First-principles data

Q: What does revPBE give for PtCoOSe in R3m (remark: doubtful)?
A: The DOS within ~0.2 eV of EF is 0.454 states/eV per atom.

Q: What does DFT (PBE) give for the (110) surface of Ti2CoAl3 in P4mm (8.2 Å film)?
A: The DOS within ~0.2 eV of EF is 0.878 states/eV per atom.

Task: estimate the DFT (PBEsol) result for the (0001) surface of TiW4 in R-3m (13.8 Å film).
Answer: DOS within ~0.2 eV of EF 0.688 states/eV per atom

Task: estimate the WC result for the (1 0 0) facet of MoRuNi in C2/m (9.3 Å thick film).
Answer: DOS within ~0.2 eV of EF 1.039 states/eV per atom

Q: What does DFT (PBE) give for ZrSe3 (zirconium triselenide) in P21/m?
A: The DOS within ~0.2 eV of EF is 0.105 states/eV per atom.

Q: What does DFT-LDA give for the (10-10) facet of Mg2PtSi in P63/mmc (3.7 Å thick film) (remark: doubtful)?
A: The DOS within ~0.2 eV of EF is 0.503 states/eV per atom.

Task: estimate the DFT (PBEsol) result for the (11-20) facet of AuAlSn2 in P-3m1 (9.0 Å thick film).
Answer: DOS within ~0.2 eV of EF 0.369 states/eV per atom

Task: estimate the DFT (PBEsol) result for a thin film exposing the (0001) face of Ga13C2 (≈12 Å thick, Ga → In substitution at the outermost Ga sites).
Answer: DOS within ~0.2 eV of EF 0.317 states/eV per atom

Task: estimate the DFT (PBEsol) result for the (1 0 0) facet of ThPt2Si2 in P4/nmm (8.5 Å thick film).
Answer: DOS within ~0.2 eV of EF 0.609 states/eV per atom

Task: estimate the DFT-LDA result for the (0 1 0) facet of C54 titanium digermanide (6.4 Å thick film).
Answer: DOS within ~0.2 eV of EF 0.521 states/eV per atom

Q: What does RPBE give for the (10-10) facet of ScMn2 Laves phase (12.6 Å thick film) (remark: doubtful)?
A: The DOS within ~0.2 eV of EF is 1.028 states/eV per atom.

Q: What does r2SCAN+rVV10 give for the (1 0 0) facet of ThCr2Si2-type Ba122 (5.9 Å thick film) (remark: doubtful)?
A: The DOS within ~0.2 eV of EF is 1.092 states/eV per atom.

Q: What does PBEsol+SOC give for the (0001) facet of omega-zirconium (14.5 Å thick film)?
A: The DOS within ~0.2 eV of EF is 1.240 states/eV per atom.

Task: estimate the DFT (PBEsol) result for the (0 0 1) facet of Fe (iron) in Fm-3m (3.4 Å thick film) (remark: doubtful).
Answer: DOS within ~0.2 eV of EF 2.434 states/eV per atom

Task: estimate the SCC-DFTB (tight binding) result for the (11-20) surface of Ag in R-3m (7.1 Å film).
Answer: DOS within ~0.2 eV of EF 0.385 states/eV per atom

Q: What does r2SCAN meta-GGA give for a thin film exposing the (100) face of TaAsP (≈12-Å-thick layer with the outermost As substituted by Si, indices in the ordered crystal's lattice basis) (remark: doubtful: the average over energy may be far from the value at the Fermi level itself, and can even change the other way)?
A: The DOS within ~0.2 eV of EF is 0.318 states/eV per atom.